DFT results

[r²SCAN with HSE06 band edges] monoclinic Zn2GeSiN4 in P21, V(Ge) defect: FWHM at 300 K of the luminescence from electron capture by a centre of charge +1 = 0.61 eV
[r²SCAN+rVV10] BaAuSbTe3 in P21/m, (10-1) surface, ending in Ba over Te: surface energy per unit area = 0.45 J/m2
[r²SCAN] (10-10) hexagonal Hf6FeGa2 surface in P-62m, outermost layer Hf, subsurface Ga: isotropic part of the surface stress tensor (positive for tension) = -0.2 N/m
[r²SCAN+rVV10] Sr2NiRhGe2 in Ibam: exfoliation energy normalised by in-plane area = 54.4 meV/Å², layer exfoliation energy (ΔE_exf) = 149 meV/atom, monolayer DOS at EF = 0.73 per eV per atom, Φ_monolayer = 2.69 eV, overall nucleus-to-nucleus thickness of the 2D sheet = 5.22 Å
[r²SCAN] (010) orthorhombic Nb4V2Si5 surface in Ibam, outermost layer half a plane of Si, subsurface NbSi: surface energy per unit area = 2.15 J/m2
[r²SCAN+rVV10 with HSE06 band edges] vacancy-ordered double perovskite Cs2TeI6, Sr(Cs) defect (remark: further charges may be stable): N_unpaired (q = +1) = 0.00, N_unpaired (q = 0) = 1
[HSE] trigonal K2GeF6, Cl(F) defect: transition level ε(2+/+) measured from the VBM = 1.32 eV, transition level ε(2+/+) measured down from the CBM = 7.42 eV, transition level ε(+/0) measured from the VBM = 1.76 eV, donor ionization energy (+/0) = 6.99 eV
[r²SCAN] (001) orthorhombic SrAu3In3 surface in Pmmn, outermost layer Au, subsurface 2 In: surface energy per unit area = 0.80 J/m2
[r²SCAN with HSE06 band edges] H-LaBO3, Mg(La) defect, at the defect's most favorable μ limit (remark: further charges may be stable): formation energy for EF in the middle of the band gap = 0.80 eV
[r²SCAN with HSE06 band edges] K2NiF4-type Ba2ZrO4, Al(Zr) defect (remark: further charges may be stable): N_unpaired (q = 0) = 1, N_unpaired (q = -1) = 0.00
[r²SCAN with HSE06 band edges] Li2CN2 in I4/mmm, Cu on Li's site: N_unpaired (q = +1) = 1, N_unpaired (q = 0) = 0.00
[r²SCAN] Sr2Cu6P5 in I4/mmm, (107) surface, ending in Cu over CuP: isotropic part of the surface stress tensor (positive for tension) = 1.1 N/m
[r²SCAN] (100) half-Heusler GdPtSb surface, outermost layer half a plane of Pt, subsurface GdSb, from the bulk band edges: ionisation energy = 3.89 eV
[r²SCAN] Ag2MgSiS4 in I-4, (112) surface, ending in S over Ag2MgSi, from the bulk band edges: ionisation energy = 6.98 eV
[r²SCAN] V3Ge0.5Al0.5 in Pm-3n, chemically disordered alloy: formation enthalpy = -0.28 eV per atom
[r²SCAN] (112) tetragonal LaPd6Bi surface in P4/mmm, outermost layer LaPd6Bi, subsurface LaPd6Bi: Δz of surface Pd (positive away from the slab center) = -0.12 Å, Δz of surface Bi (positive away from the slab center) = 0.05 Å, Δz of surface La (positive away from the slab center) = 0.26 Å
[r²SCAN+U] tetragonal Mg14CoMnO16 in P4/mmm, (Mg_Mn + Mn_Mg) defect complex, charge: 0: close anti-site pair energy = -0.08 eV
[HSE] BaLaCuO2(BO3) in P4bm, (100) surface, ending in half a plane of O over O, from the bulk band edges: ionisation energy = 6.56 eV
[r²SCAN with HSE06 band edges] wurtzite AlN in P63mc, interstitial Co (remark: further charges may be stable): acceptor ionization energy (0/-) = 4.66 eV, transition level ε(0/-) measured down from the CBM = 0.94 eV
[HSE] (100) cubic ordered Cd0.75Zn0.25S surface in P-43m, outermost layer half a plane of Cd, subsurface 2 S, from the bulk band edges: ionisation energy = 6.13 eV
[r²SCAN with HSE06 band edges] karrooite (MgTi2O5), Cl(O) defect, 8f site, fractional coordinates 0, 0.05, 0.11 (remark: further charges may be stable): emission FWHM at 300 K for hole capture in charge state 0 = 0.60 eV
[r²SCAN with HSE06 band edges] type-II clathrate Ge, H(i) defect (remark: further charges may be stable): zero-phonon line for hole capture in charge state -1 = 1.18 eV, relaxation energy for hole capture in charge state -1 = 0.26 eV, photoluminescence peak energy for radiative recombination of a valence-band hole with the defect in charge state -1 = 0.92 eV, emission FWHM at 300 K for hole capture in charge state -1 = 0.29 eV
[r²SCAN] Mg3Ta2O8 in C2/c, (001) surface, ending in Mg over O: occupied surface-state energy referenced to the valence band top = 0.42 eV, isotropic part of the surface stress tensor (positive for tension) = 2.0 N/m
[r²SCAN+rVV10 with HSE06 band edges] GaAlTe3 in Cc, Fe on Ga's site: ZPL position for electron capture by a center of charge 0 = 0.83 eV, lattice relaxation energy for electron capture by the 0 charge state = 0.14 eV, average phonon energy ⟨ħω⟩ for electron trapping at a defect of charge 0 = 25 meV, HR factor S, lower limit (e⁻ capture, charge state 0) = 5.5, classical NMP barrier (e⁻ capture, initial charge state 0) = 0.85 eV, free-to-bound emission peak (radiative electron capture, initial q = 0) = 0.69 eV
[r²SCAN+rVV10] monoclinic AgAlP2S6 in C2: exfoliation energy normalised by in-plane area = 16.7 meV/Å², layer exfoliation energy (ΔE_exf) = 52 meV/atom, single-layer ionisation potential = 6.09 eV, monolayer electron affinity χ = 3.59 eV
[HSE] Lu0.5Sc0.5VO4 in I41/amd, chemically disordered alloy: computed E_gap = 4.30 eV
[r²SCAN] (100) tetragonal FeCo3Al2 surface in P4/mmm, outermost layer half a plane of FeAl2, subsurface 3 Co: Fe magnetic moment (topmost sites, within atomic spheres) = 3.25 μB
[r²SCAN] (101) tetragonal Sr5Sn3 surface in I4/mcm, outermost layer Sr, subsurface Sr and Sn: workfunction = 2.52 eV
[r²SCAN with HSE06 band edges] BaSi4O9 in P-6c2, Si vacancy, site 6k at 0.45 0.03 0.25: ZPL position for electron capture by a center of charge -1 = 3.16 eV, lattice relaxation energy for electron capture by the -1 charge state = 1.94 eV, average phonon energy ⟨ħω⟩ for electron trapping at a defect of charge -1 = 91 meV, HR factor S, lower limit (e⁻ capture, charge state -1) = 21.3, classical NMP barrier (e⁻ capture, initial charge state -1) = 0.19 eV, free-to-bound emission peak (radiative electron capture, initial q = -1) = 1.21 eV
[HSE] rutile (TiO2), Nb(Ti)-V(Ti) associate (remark: sensitive to the host's soft mode; the host may rearrange around Nb_Ti–v_Ti(0)): metastable acceptor ionization energy (0/-) = 1.25 eV, metastable transition level ε(0/-) measured down from the CBM = 2.13 eV
[HSE] rhombohedral PuHIBr in R3m: computed single-layer band gap = 2.88 eV
[r²SCAN] (110) MgCu2-type SrAl2 surface in Fd-3m, outermost layer half a plane of Al, subsurface SrAl: workfunction = 3.47 eV